DFT results

* ordered HfSb0.5As0.5 [P6_3/mmc]: r2SCAN modulus of rigidity (G) 64.7 GPa, E 165 GPa, transverse contraction ratio 0.27, density 10.6 g/cm^3, bulk modulus 121 GPa, A_U 1.2